Task: estimate the DFT-HSE06 result for a nitrogen substitutional on oxygen paired with a gallium substitutional on silicon in alpha-quartz silicon(IV) oxide (P3₂21) (charge -1, spin 1/2, about C1 symmetry, nucleus: O with 2 Si at 1.61 to 1.63 Å, 2.68 Å from the atom with the most spin).
Answer: principal component of A(¹⁷O) with the smallest absolute value 1.26 MHz, ¹⁷O A-tensor eigenvalue of intermediate magnitude 1.40 MHz, largest-magnitude principal value of the ¹⁷O hyperfine tensor -17.3 MHz and core-polarisation term of the isotropic ¹⁷O HFCC 4.87 MHz

Task: estimate the DFT-HSE06 result for a nitrogen substitutional on oxygen in rock-salt magnesium monoxide (charge +1, spin 1, about D3d symmetry, nucleus: O with 6 Mg at 2.08 to 2.11 Å, 2.98 Å from the atom with the most spin, mean of 6 alike).
Answer: principal component of A(¹⁷O) with the smallest absolute value 1.38 MHz, ¹⁷O A-tensor eigenvalue of intermediate magnitude 1.41 MHz, largest-magnitude principal value of the ¹⁷O hyperfine tensor -2.53 MHz and core-polarisation term of the isotropic ¹⁷O HFCC 0.83 MHz

Task: estimate the DFT-HSE06 result for interstitial H next to interstitial H in rutile TiO2 (P42/mnm) (charge +1, spin 1/2, about C1 symmetry, nucleus: O with 3 Ti at 1.87 to 2.03 Å, 2.03 Å from the atom with the most spin) (remark: this charge is never the stable one).
Answer: principal component of A(¹⁷O) with the smallest absolute value 0.45 MHz, ¹⁷O A-tensor eigenvalue of intermediate magnitude 7.98 MHz, largest-magnitude principal value of the ¹⁷O hyperfine tensor 9.91 MHz and core-polarisation term of the isotropic ¹⁷O HFCC -1.18 MHz

Q: What does DFT-HSE06 give for a phosphorus substitutional on oxygen in indium gallium zinc oxide (P2/m) (Ga and Zn ordered in rows, charge +2, spin 1/2, on the O site with 2 Ga and 2 Zn at a mean 2.03 Å, about C1 symmetry, nucleus: O with 1 Ga at 1.97 Å and 3 In at 2.18 to 2.38 Å, 2.73 Å from the atom with the most spin) (remark: this charge is never the stable one)?
A: The principal component of A(¹⁷O) with the smallest absolute value is -5.57 MHz, the ¹⁷O A-tensor eigenvalue of intermediate magnitude is -5.88 MHz, the largest-magnitude principal value of the ¹⁷O hyperfine tensor is -30.6 MHz and the core-polarisation term of the isotropic ¹⁷O HFCC is 6.75 MHz.

Q: What does DFT-HSE06 give for an oxygen divacancy in monoclinic hafnium(IV) oxide (charge -3, spin 1/2, on the O site with 4 Hf at a mean 2.20 Å and the O site with 4 Hf at a mean 2.20 Å, about Ci symmetry, nucleus: O with 3 Hf at 2.03 to 2.12 Å, 5.14 Å from the atom with the most spin, mean of 2 alike)?
A: The principal component of A(¹⁷O) with the smallest absolute value is -2.04 MHz, the ¹⁷O A-tensor eigenvalue of intermediate magnitude is -2.33 MHz, the largest-magnitude principal value of the ¹⁷O hyperfine tensor is -4.01 MHz and the core-polarisation term of the isotropic ¹⁷O HFCC is 0.21 MHz.

Q: What does DFT-HSE06 give for a manganese substitutional on zinc in zincite (zinc monoxide) (charge +2, spin 3/2, about Cs symmetry, nucleus: O with 1 Mn at 1.77 Å and 3 Zn at 2.13 to 2.14 Å, 1.77 Å from the atom with the most spin)?
A: The principal component of A(¹⁷O) with the smallest absolute value is -7.08 MHz, the ¹⁷O A-tensor eigenvalue of intermediate magnitude is -11.5 MHz, the largest-magnitude principal value of the ¹⁷O hyperfine tensor is 13.1 MHz and the core-polarisation term of the isotropic ¹⁷O HFCC is -0.99 MHz.

Task: estimate the DFT-HSE06 result for the aluminum self-interstitial in α-aluminum(III) oxide (charge 0, spin 1/2, about C3 symmetry, nucleus: O with 3 Al at 1.75 to 1.80 Å, 2.94 Å from the atom with the most spin, mean of 3 alike) (remark: the state is in doubt).
Answer: principal component of A(¹⁷O) with the smallest absolute value -34.7 MHz, ¹⁷O A-tensor eigenvalue of intermediate magnitude -35.1 MHz, largest-magnitude principal value of the ¹⁷O hyperfine tensor -56.2 MHz and core-polarisation term of the isotropic ¹⁷O HFCC 4.98 MHz

Q: What does DFT-HSE06 give for O on C's site in 4H-SiC (P63mc) (4H polytype, charge +1, spin 1/2, on the hexagonal site of C, about Cs symmetry, nucleus: O with 3 Si at 1.83 to 1.85 Å, part of the defect, 2.6 Å from the atom with the most spin)?
A: The principal component of A(¹⁷O) with the smallest absolute value is -190 MHz, the ¹⁷O A-tensor eigenvalue of intermediate magnitude is -190 MHz, the largest-magnitude principal value of the ¹⁷O hyperfine tensor is -215 MHz and the core-polarisation term of the isotropic ¹⁷O HFCC is 3.12 MHz.

Task: estimate the DFT-HSE06 result for the zirconium self-interstitial in monoclinic zirconium(IV) oxide (P2₁/c) (charge +3, spin 1/2, about C1 symmetry, nucleus: O with 3 Zr at 2.01 to 2.10 Å, 4.0 Å from the atom with the most spin).
Answer: principal component of A(¹⁷O) with the smallest absolute value 1.69 MHz, ¹⁷O A-tensor eigenvalue of intermediate magnitude 2.11 MHz, largest-magnitude principal value of the ¹⁷O hyperfine tensor -6.61 MHz and core-polarisation term of the isotropic ¹⁷O HFCC 1.70 MHz

Q: What does DFT-HSE06 give for fluorine in an interstitial position in bixbyite diindium trioxide (Ia3̄) (charge 0, spin 1/2, about C1 symmetry, nucleus: O with 3 In at 2.11 to 2.27 Å and 1 F at 2.26 Å, with the most spin)?
A: The principal component of A(¹⁷O) with the smallest absolute value is 78.0 MHz, the ¹⁷O A-tensor eigenvalue of intermediate magnitude is 78.6 MHz, the largest-magnitude principal value of the ¹⁷O hyperfine tensor is -310 MHz and the core-polarisation term of the isotropic ¹⁷O HFCC is 112 MHz.

Task: estimate the DFT-HSE06 result for a magnesium substitutional on gallium in β-gallium sesquioxide (charge 0, spin 1/2, on the Ga site with 6 O at a mean 2.00 Å, about C1 symmetry, nucleus: O with 3 Ga at 1.84 to 1.96 Å, 3.05 Å from the atom with the most spin).
Answer: principal component of A(¹⁷O) with the smallest absolute value 0.05 MHz, ¹⁷O A-tensor eigenvalue of intermediate magnitude 0.16 MHz, largest-magnitude principal value of the ¹⁷O hyperfine tensor -11.6 MHz and core-polarisation term of the isotropic ¹⁷O HFCC 3.05 MHz

Task: estimate the DFT-HSE06 result for a copper substitutional on hafnium in ordered Hf₀.₅Zr₀.₅O₂ (Pc) (polar orthorhombic phase, Hf and Zr in alternate (001) planes, charge +2, spin 3/2, about C1 symmetry, nucleus: O with 2 Hf at 2.08 to 2.16 Å, 1 Zr at 2.24 Å and 1 O at 2.31 Å, 5.03 Å from the atom with the most spin) (remark: a lower, rearranged state exists).
Answer: principal component of A(¹⁷O) with the smallest absolute value -1.52 MHz, ¹⁷O A-tensor eigenvalue of intermediate magnitude -1.90 MHz, largest-magnitude principal value of the ¹⁷O hyperfine tensor -46.4 MHz and core-polarisation term of the isotropic ¹⁷O HFCC 12.8 MHz

Task: estimate the DFT-HSE06 result for an aluminum substitutional on germanium in tetragonal germanium(IV) oxide (charge 0, spin 1/2, about Cs symmetry, nucleus: O with 1 Al at 1.97 Å and 2 Ge at 1.98 to 2.02 Å, with the most spin).
Answer: principal component of A(¹⁷O) with the smallest absolute value 64.6 MHz, ¹⁷O A-tensor eigenvalue of intermediate magnitude 66.8 MHz, largest-magnitude principal value of the ¹⁷O hyperfine tensor -295 MHz and core-polarisation term of the isotropic ¹⁷O HFCC 103 MHz

Q: What does DFT-HSE06 give for a tin monovacancy in cassiterite (tin(IV) oxide) (charge -1, spin 1/2, about C1 symmetry, nucleus: O with 1 O at 1.31 Å and 1 Sn at 2.39 Å, part of the defect and with the most spin) (remark: the state is in doubt)?
A: The principal component of A(¹⁷O) with the smallest absolute value is 44.2 MHz, the ¹⁷O A-tensor eigenvalue of intermediate magnitude is 49.4 MHz, the largest-magnitude principal value of the ¹⁷O hyperfine tensor is -268 MHz and the core-polarisation term of the isotropic ¹⁷O HFCC is 88.2 MHz.